First-principles data

- YSi2 [P6/mmm]: r²SCAN D_calc 4.20 g/cm³, energy above the convex hull of competing phases 96 meV atom⁻¹, atomization energy per atom 5.03 eV/atom, DOS at the Fermi level 0.61 per eV per atom [experiment: density 4.265 g/cm³ (hexagonal, X-ray)]
- Ba24Sr11GaO36 [Pm]: r2SCAN0 D_calc 5.75 g/cm³, energy above the convex hull of competing phases 50 meV atom⁻¹
- K3Ta2O7 [I4/mmm]: r²SCAN D_calc 5.66 g/cm³, energy above the convex hull of competing phases 63 meV atom⁻¹, atomization energy per atom 5.79 eV/atom, DOS at the Fermi level 0.17 per eV per atom
- ZnFeCrO4 [Imma]: r2SCAN+rVV10 D_calc 5.41 g/cm³, energy above the convex hull of competing phases 15 meV atom⁻¹, atomization energy per atom 5.10 eV/atom
- AcGaN [R-3m]: r²SCAN D_calc 8.14 g/cm³, energy above the convex hull of competing phases -35 meV atom⁻¹, atomization energy per atom 4.77 eV/atom, DOS at the Fermi level 0.05 per eV per atom
- YSBr [Pmmn]: r2SCAN+D4 D_calc 3.74 g/cm³, energy above the convex hull of competing phases -14 meV atom⁻¹ [experiment: density 3.79 g/cm³ (FeOCl type, X-ray density)]
- Ca12Ti11Si(BO3)24 [P-1]: r²SCAN D_calc 3.27 g/cm³, energy above the convex hull of competing phases 11 meV atom⁻¹, atomization energy per atom 6.63 eV/atom
- NbGe [Fm-3m], NM calculation: r²SCAN D_calc 7.63 g/cm³, atomization energy per atom 5.31 eV/atom, DOS at the Fermi level 0.682 per eV per atom
- Zr2Ge [I4/mcm]: r2SCAN+rVV10 D_calc 7.11 g/cm³, energy above the convex hull of competing phases -27 meV atom⁻¹, atomization energy per atom 6.17 eV/atom, DOS at the Fermi level 0.45 per eV per atom
- LaNi2SnSb [P4/nmm]: r²SCAN D_calc 8.21 g/cm³, energy above the convex hull of competing phases 8 meV atom⁻¹, atomization energy per atom 4.52 eV/atom, DOS at the Fermi level 0.46 per eV per atom
- Y3Pd2 [R-3]: r2SCAN+rVV10 D_calc 6.58 g/cm³, energy above the convex hull of competing phases 13 meV atom⁻¹, atomization energy per atom 5.10 eV/atom, DOS at the Fermi level 1.02 per eV per atom
- Cs2LiVO4 [Cmc2_1]: r2SCAN+rVV10 D_calc 4.36 g/cm³, energy above the convex hull of competing phases -27 meV atom⁻¹, atomization energy per atom 4.92 eV/atom
- Ba5SnTa36O96 [C2]: r²SCAN D_calc 8.11 g/cm³, energy above the convex hull of competing phases 7 meV atom⁻¹, atomization energy per atom 7.27 eV/atom
- ZnPdF6 [R-3]: r²SCAN D_calc 4.91 g/cm³, energy above the convex hull of competing phases -78 meV atom⁻¹, atomization energy per atom 3.23 eV/atom [experiment: density 4.9 g/cm³ (LiSbF6 type, X-ray)]
- AgCu16Mg8Ge7Te32 [I-42m]: r2SCAN+rVV10 D_calc 5.47 g/cm³, energy above the convex hull of competing phases 49 meV atom⁻¹, atomization energy per atom 3.30 eV/atom, DOS at the Fermi level 0.24 per eV per atom
- wurtz-stannite Ag2CdSiS4: r2SCAN+rVV10 D_calc 4.60 g/cm³, energy above the convex hull of competing phases -7 meV atom⁻¹, atomization energy per atom 3.66 eV/atom